Calculated properties

compound  symmetry  system  method  remark  substitution energy E_sub [eV]
Ti₃Cu₂Ga  No. 123  Hg at the Ga position (Hg_{Ga}), 1-in-4 replacement  MS-PBEl  doubtful: it includes the strain energy of another functional's geometry  1.07
Ba₃Y₄O₉  No. 146  Eu at the Y position (Eu_{Y}) (site 2 of 4), 1-in-8 replacement  SCAN+rVV10  doubtful: it includes the strain energy of another functional's geometry  2.13
Cr₂₃C₆  No. 225  B at the C position (B_{C}), 1-in-6 replacement  SevenNet-0 (machine-learned potential)  -  -0.23
Sc₂VAlO₆  No. 146  Sn at the vanadium position (Sn_{V}), 1-in-4 replacement  r2SCAN+rVV10  -  3.23
ilmenite-type zinc metastannate  No. 148  Se at the Sn position (Se_{Sn}), 1-in-8 replacement  PBEsol  doubtful: this method may have relaxed the cell to another structure than the given one  3.75
Ba₅Sb₄  No. 14  S at the Sb position (S_{Sb}) (7-fold site), 1-in-16 replacement  PET-OMat-S (machine-learned potential)  -  -1.61
Ti3Nb3Al10  Cmmm  Ta substituting for Nb (next to 12 Al), 1 in 6  PET-OMAD-S (machine-learned potential)  -  0.44
Ti2NbZn3  P4/mmm  Ta substituting for Ti, 1 in 8  r2SCAN+D3(BJ)  doubtful: it includes the strain energy of another functional's geometry  0.39
dititanium carbide (Ti₂C)  No. 141  Li at the Ti position (Li_{Ti}), 1-in-16 replacement  WC  doubtful: it includes the strain energy of another functional's geometry  2.66
Ir3Pt  C2/m  Ni substituting for Pt, 1 in 9  PBEsol  -  -0.22
ordered In₀.₅Ga₀.₅P  No. 115  Te at the P position (Te_{P}) (next to 4 In), 1-in-12 replacement  PET-OMAD-S (machine-learned potential)  -  0.45
Ag2CuAsO4  P1  S substituting for O (site 3 of 4), 1 in 16  HSE06  doubtful: it includes the strain energy of another functional's geometry  1.34
YTl2InBr6  R3  Pb substituting for Tl (site 2 of 2), 1 in 6  SevenNet-l3i5 (machine-learned potential)  doubtful: it relaxed to a cell whose proportions differ from the given one's by over 8%  0.85
Cs2RbNbOF5  I4mm  In substituting for Nb, 1 in 4  r²SCAN  doubtful: a missing or small moment may come from starting with too little spin, or none  1.12
IrPd5  P-6m2  Pt substituting for Pd (site 2 of 3), 1 in 45  BEEF-vdW  doubtful: it includes the strain energy of another functional's geometry  -0.04
In2Al2N3P  Pm  As substituting for N (site 1 of 3), 1 in 12  r²SCAN  -  0.07